{"compound": "AgFeCl5", "space_group": "P-1", "system": "element: Fe", "method": "r2SCAN+rVV10, contact part", "contact hyperfine field at Fe [T]": 18.1}
{"compound": "rhombohedral FeF3", "space_group": "R-3c", "system": "element: Fe", "method": "r2SCAN, contact part", "contact hyperfine field at Fe [T]": 35.8}
{"compound": "Ba2FeSbO6", "space_group": "Cmmm", "system": "element: Fe", "method": "r2SCAN, contact part", "contact hyperfine field at Fe [T]": 27.1}
{"compound": "Ca2Fe3O8", "space_group": "C2, No. 5", "system": "element: Fe", "method": "r2SCAN, contact part", "contact hyperfine field at Fe [T]": 27.0}
{"compound": "CsFeO2", "space_group": "P63mc, No. 186", "system": "element: Fe", "method": "r2SCAN, contact part", "contact hyperfine field at Fe [T]": 33.8}